Simulation summary

BaSrPdAg (space group Amm2, #38), under biaxial strain of -2% in the (001) plane by r²SCAN → longest center-to-vertex distance in the Sr coordination polyhedron 3.625 Å, lattice strain Δd/d_0 of the (001) planes 2.097 %
SrN6 (space group Fddd) by HSE06 → longest center-to-vertex distance in the Sr coordination polyhedron 2.734 Å